1. gas-to-solid reaction forming one Ru(s) from RuCl4(g) and 4/3 SiH3CH3(g), with 4/3 SiCl3CH3(g) and 2 H2(g) as by-products: ωB97M-V with measured sublimation enthalpies (remark: this method missed its lab check) ΔHr at 298 K -6.57 eV
2. reaction MoO2(acac)2(g) + 1/3 (CH3)2NNH2(g) → Mo(s) + 1/3 CH3NCH2(g) + 11/3 CH3CHO(g) + 1/3 HCN(g) + 7/3 CO(g), acac: acetylacetonate: ωB97M-V with measured sublimation enthalpies (remark: this method missed its lab check) ΔHr at 298 K 3.61 eV
3. the reaction Ni(CH2CHCH2)Cp(g) + 2/3 Si3H8(g) → NiSi2(s) + 4 C2H2(g) + 11/3 H2(g): ωB97M(2) with measured sublimation enthalpies and rev-vdW-DF2's formation energy of the solid (remark: the same calculation in ωB97M-V missed its lab check) ΔHr at 298 K 6.93 eV
4. reaction Rh(cod)Cp(g) + 35/2 HCHO(g) → Rh(s) + 35/2 CO(g) + 13 CH4(g), cod: 1,5-cyclooctadiene: ωB97M-V with measured sublimation enthalpies (remark: this method missed its lab check) ΔHr at 298 K -12.79 eV